Computed values

| Formula | Space group | Theory | Drude plasma frequency [eV] | √⟨v_F²⟩ [×10⁵ m/s] | Electrical resistivity times electron MFP [×10⁻¹⁶ Ω m²] | Lowest plasma frequency ω_p [eV] | Maximum plasma energy ħω_p [eV] | Figure of merit ρλ along the optimal transport axis [×10⁻¹⁶ Ω m²] |
|---|---|---|---|---|---|---|---|---|
| CeFe2Si2 | I4/mmm | r²SCAN | 1.92 | 2.08 | 35.0 | 1.79 | 2.14 | 34.4 |
| CaGdNi2Zn | Imm2 | r²SCAN | 2.54 | 3.41 | 29.1 | 1.64 | 3.65 | 15.8 |
| Ti2ZnO | Cmcm, orthorhombic | r²SCAN | 2.32 | 2.30 | 22.6 | 1.09 | 2.77 | 15.0 |
| MgRh6In5 | Cmmm, orthorhombic | r²SCAN | 4.48 | 7.97 | 21.8 | 4.30 | 4.73 | 19.2 |
| YMg2Ga3 | P-3m1, trigonal | r²SCAN | 6.47 | 8.85 | 10.8 | 6.15 | 7.07 | 9.19 |
| HfZr2Ni4As4 | Pm, monoclinic | r²SCAN | 1.12 | 2.17 | 91.6 | 0.86 | 1.29 | 69.5 |
| ordered Mg0.5Zn2.5Ga4 | I-4, tetragonal | r²SCAN | 3.35 | 7.14 | 33.6 | 3.29 | 3.46 | 31.6 |
| ordered BaGa2.5Al1.5 | Ibam, orthorhombic | r²SCAN | 3.80 | 7.03 | 25.9 | 2.38 | 4.48 | 19.2 |